Calculated properties

niobium tungsten vanadium sulfide (NbWV<sub>2</sub>S<sub>8</sub>) (P3m1), neutral lithium in an interstitial position, 36-atom supercell | PBEsol+DMFT | maximum long-time d-shell magnetic moment in the paramagnetic phase 0.522 μ_B | largest instantaneous d-shell moment m<sub>inst</sub> 1.845 μ_B
Fe<sub>5</sub>Pt<sub>4</sub>Ni<sub>7</sub> intermetallic (Pmmm) | PBEsol+DMFT | maximum long-time d-shell magnetic moment in the paramagnetic phase 2.716 μ_B | largest instantaneous d-shell moment m<sub>inst</sub> 2.893 μ_B
strontium nickel oxide (SrNi<sub>4</sub>O<sub>8</sub>) (R-3m), iridium at the nickel position (site 1 of 2), 1 of 8 replaced | PBEsol+DMFT | maximum long-time d-shell magnetic moment in the paramagnetic phase 1.709 μ_B | largest instantaneous d-shell moment m<sub>inst</sub> 1.797 μ_B
B2 NiMn | PBEsol+DMFT | maximum long-time d-shell magnetic moment in the paramagnetic phase 3.536 μ_B | largest instantaneous d-shell moment m<sub>inst</sub> 3.687 μ_B
YNi4Sb2 (P42/mnm), (100) surface, 11.1 Å film | PBEsol+DMFT | maximum long-time d-shell magnetic moment in the paramagnetic phase 0.230 μ_B | largest instantaneous d-shell moment m<sub>inst</sub> 1.001 μ_B | ratio of the quasiparticle effective mass to the band mass 1.494
FePt2 (I41/amd) | PBEsol+DMFT | maximum long-time d-shell magnetic moment in the paramagnetic phase 2.740 μ_B | largest instantaneous d-shell moment m<sub>inst</sub> 2.926 μ_B
FePt<sub>4</sub>Zn intermetallic (P4/mmm), (110)-oriented surface, 3.9 Å thick layer | PBEsol+DMFT | maximum long-time d-shell magnetic moment in the paramagnetic phase 2.971 μ_B | largest instantaneous d-shell moment m<sub>inst</sub> 3.106 μ_B
ScCoBN (P4/nmm) | PBEsol+DMFT | maximum long-time d-shell magnetic moment in the paramagnetic phase 0.131 μ_B | largest instantaneous d-shell moment m<sub>inst</sub> 1.411 μ_B
VMo2TaS8 (Imm2), neutral S vacancy (site 3 of 4), 24-atom cell | PBEsol+DMFT | maximum long-time d-shell magnetic moment in the paramagnetic phase 0.770 μ_B | largest instantaneous d-shell moment m<sub>inst</sub> 1.904 μ_B
MnRe<sub>3</sub>Au<sub>4</sub>Ga<sub>8</sub> intermetallic (Fmm2) | PBEsol+DMFT | maximum long-time d-shell magnetic moment in the paramagnetic phase 3.141 μ_B | largest instantaneous d-shell moment m<sub>inst</sub> 3.367 μ_B
copper rhodium fluoride (CuRhF<sub>6</sub>) (R-3) | PBEsol+DMFT | maximum long-time d-shell magnetic moment in the paramagnetic phase 0.944 μ_B | largest instantaneous d-shell moment m<sub>inst</sub> 1.335 μ_B
B2 CoAl (Pm-3m), iridium at the aluminum position, 1 of 16 replaced | PBEsol+DMFT | maximum long-time d-shell magnetic moment in the paramagnetic phase 0.255 μ_B | largest instantaneous d-shell moment m<sub>inst</sub> 1.357 μ_B